crystal  symmetry  theory  result
Cl₆CrGeTl  No. 149  HSE  sizes of the largest moments within atomic spheres (Cr) 2.76 μB
CaNpO₈Se₂  No. 2  HSE  sizes of the largest moments within atomic spheres (Np) 0.80 μB
Co₅MgO₂₈P₈  No. 2  HSE  sizes of the largest moments within atomic spheres (Co) 3.08 μB; sizes of the largest moments within atomic spheres (O) 0.17 μB
Ag₆F₁₂Ir  No. 148  HSE  sizes of the largest moments within atomic spheres (Ir) 0.55 μB; sizes of the largest moments within atomic spheres (Ag) 0.22 μB